Simulation summary

At the r²SCAN level, YScAg4 (space group Cmmm) shows a mean Bader basin volume (Y) of 15.1 Å³, a mean Bader basin volume (Sc) of 12.0 Å³ and a mean Bader basin volume (Ag) of 23.1 Å³.